rhombohedral K4CeY3S8 [R-3m, #166]; HSE06; computed band-gap energy 2.84 eV